{"compound": "Zn₃Co₂Y", "space_group": "Imma, orthorhombic", "method": "r2SCAN", "ΔE_f [eV per atom]": -0.19}
{"compound": "PuCaO₂Br", "space_group": "P2₁/m, monoclinic", "method": "r2SCAN", "net magnetic moment μ [μB/atom]": 0.00}